DFT results

When the reaction of InF$_3$ with HI to form InF$_2$I and HF in the gas phase is calculated with ωB97X-D3(BJ), the length of the newly formed In–I bond in the first product is 2.56 Å, the Mayer's bond order for the new indium-iodine bond in the first-listed product is 1.17, the partial atomic charge (Hirshfeld) on In in product 1 is 0.76 e, the interatomic distance R(H-F) of the newly created bond in the second product is 0.93 Å and the BO_Mayer(H–F) of the new bond in product 2 is 0.97. When gaseous InI2 is calculated with PBE0-D3(BJ), the R(In-I), central atom-ligand is 2.712 Å, the q$_{IAO}$ of the central In is 0.37 e and the Q$_{Bader}$ of the central In is 0.81 e.